Calculated properties

According to DFT (PBEsol), a (110)-oriented surface of Cs2NaFeCl6 double perovskite in Fm-3m, no. 225 (7.3 Å thick film) has a magnetization M of 0.50 μ_B/atom.
According to DFT (r2SCAN), Ba3Au3In6Si2Ge in Fmm2, no. 42 has a N(E) within ~0.4 eV of E_F of 0.331 states/eV per atom and a BaAuIn2Ge–BaAuIn2Si mixing energy (I4mm endmembers as reference) of 0.130 meV atom⁻¹.
At the DFT (r2SCAN) level, neutral V_{N} (next to 1 Al, 4 Sc and 1 Y) in YSc2AlN4 in Cmmm, no. 65 (32 atoms per supercell) shows a mean outward relaxation of the nearest neighbours around the defect of 0.076 angstrom and a maximum atomic displacement in the host lattice of 0.154 angstrom.
At the MACE-MPA-0 (machine-learned potential) level, Pb substituting for In (site 1 of 2) in BaIn2O4 in P21/m (1 in 8) shows a ΔE_sub of 1.79 eV.
At the DFT (PBEsol) level, a 2D sheet of SbS2 shows an E_vac − E_VBM of 4.76 eV.
According to PBEsol+SOC, Ca2MnBr6 in C2/m, no. 12 has a highest spin magnetic moment among all atomic sites of 4.420 μB and a magnitude of the largest atomic orbital magnetic moment of 0.011 μB.
At the DFT (LDA) level, ordered CdS0.5Se0.5 in Pmmn, no. 59 shows a N(E) within ~0.2 eV of E_F of 0.274 states/eV per atom.
At the DFT (PBEsol) level, Se_{Si} (11-fold site) in Fe3Al2Si3 in P-1, no. 2 (substituted fraction x = 1/12) shows a calculated E_LUMO − E_HOMO of 0.000 eV.
According to MS-PBEl, a (010)-oriented surface of ordered Cd0.5Zn0.5S0.5Se0.5 in Pm, no. 6 (18.1 Å thick film) has an E_vac − E_VBM of 5.72 eV.
According to DFT (r2SCAN), ZrNbTaAu2 in Cmcm, no. 63 has a ΔE_f of -0.29 eV/atom.
According to PBEsol+D3, the (001) surface of BaMg2Au in Cmcm (12.6 Å film) has a vacuum work function of 3.22 eV.
At the DFT (r2SCAN) level, MgHfN2 in R-3m, no. 166 shows a lattice parameter along the a axis of 3.173 angstrom and a c of 15.31 angstrom.
At the HISS level, K3TiCl6 in R-3, no. 148 shows a highest spin magnetic moment among all atomic sites of 0.892 μB.
At the DFT (r2SCAN) level, Ru substituting for Fe in FePd3 in P63/mmc (1 in 6) shows a lattice parameter along the a axis of 5.505 angstrom, a c of 4.417 angstrom, a ⟨d_NN⟩ (dopant site, 12-fold coordination) of 2.741 angstrom and a volumetric strain based on volume per atom of 0.660 %.
According to DFT (r2SCAN), Co substituting for Be in zinc-blende BeSe in F-43m (1 in 16) has a calculated maximum gap around the Fermi energy of 1.696 eV and a calculated E_LUMO − E_HOMO of 1.696 eV. Experimentally, undoped BeSe (F-43m) has a band gap of 4.2 eV.
At the MVS level, a (110)-oriented surface of B2 ZrCo in Pm-3m, no. 221 (13.3 Å thick film) (remark: not the ground state) shows a vacuum work function of 3.90 eV.
At the HISS level, a (100)-oriented surface of BaAu4As2 in C2/m, no. 12 (12.0 Å thick film) shows a vacuum work function of 3.99 eV.
At the r²SCAN+D3(BJ) level, Y6Zn3Si2Ge in C2/m, no. 12 shows a volume of 21.6 Å^3/atom.
According to GFN1-xTB (tight binding), Sn substituting for Si (next to 1 C) in GeSi6C in Amm2 (1 in 24) has a N(E) within ~0.4 eV of E_F of 0.181 states/eV per atom.
According to PET-OMat-S (machine-learned potential), Ti2RuSi2 in P4/mbm, no. 127 has a volume of 14.7 Å^3/atom.
At the DFT (PBEsol) level, a (110)-oriented surface of Sc3Se2S2 in C2/m, no. 12 (7.0 Å thick film) shows a N(E) within ~0.2 eV of E_F of 0.331 states/eV per atom.
According to DFT (r2SCAN), a (110)-oriented surface of Y4RuCu3 in P4/mmm, no. 123 (4.8 Å thick film) has a mean distance to the closest neighbouring atom of 2.720 angstrom, a film thickness (nucleus to nucleus) of 2.578 angstrom and a minimum nearest-neighbour distance of 2.713 angstrom.
At the HISS level, a (101)-oriented surface of PdNi4 in I4/mmm, no. 139 (10.1 Å thick film) (remark: doubtful) shows a vacuum work function of 4.26 eV.
At the PET-OMat-S+D3(BJ) (machine-learned potential) level, MgZnPbMnO6 in R3, no. 146 shows a C44 of 69.51 GPa, a maximum zone-centre vibrational frequency of the computational cell of 596.9 cm^-1, a Mg2PbMnO6–Zn2PbMnO6 mixing energy (R3 endmembers as reference) of 6.849 meV atom⁻¹, a ν_VRH of 0.307, a polycrystalline longitudinal sound velocity of 6.075 km s⁻¹ and an aggregate shear-wave velocity V_S of 3.204 km s⁻¹.
According to PET-MAD-S 1.6 (machine-learned potential), HfCu4Zn4 in I4/mmm, no. 139 (remark: doubtful: it relaxed to a cell whose proportions differ from the given one's by over 8%) has a C44 of 68.27 GPa, a ν_VRH of 0.347, a polycrystalline longitudinal sound velocity of 4.198 km s⁻¹, an aggregate shear-wave velocity V_S of 2.032 km s⁻¹ and a Debye temperature derived from elastic moduli of 284.2 K.
At the MS-PBEl level, the (11-20) surface of RuPt in R-3m (6.8 Å film) shows a N(E) within ~0.2 eV of E_F of 1.601 states/eV per atom.
At the PET-OMat-S (machine-learned potential) level, a neutral As-on-Sb antisite in InAl3As3Sb in P3m1 (32-atom cell, from the pure elements) shows an E_form of -0.71 eV.
According to DFT (PBEsol), Pd12CuIn3 in P4/mmm, no. 123 has a N(E) within ~0.4 eV of E_F of 0.801 states/eV per atom.
At the DFT (PBEsol) level, Ag2CoAlS4 in C2 shows a volume of 19.8 Å^3/atom.
At the DFT (LDA) level, a (100)-oriented surface of Zn3Se2Te in I-4m2, no. 119 (6.1 Å thick film) shows a CBM depth below vacuum of 3.91 eV.
At the HISS level, Ni4ZnO5 in C2/m (remark: not the ground state) shows a highest spin magnetic moment among all atomic sites of 1.769 μB.
According to BEEF-vdW, vanadium incorporated on the hafnium sublattice in Al4Hf2NbC6 in R-3m, no. 166 (substituted fraction x = 1/8) has a N(E) within ~0.4 eV of E_F of 0.199 states/eV per atom.